According to MS0, Mo substituting for Ti in TiTaSn4 (I4/mcm) (1 in 4) has a D(E) averaged from about 0.4 eV below to about 0.4 eV above EF of 0.588 states/eV per atom.
According to r2SCAN, Ga_Pt× (site 1 of 4) in GaPt₇Ca₂P₃ (I4̄m2, #119) (26 atoms/cell) has a D(E) averaged from about 0.4 eV below to about 0.4 eV above EF of 0.343 states/eV per atom.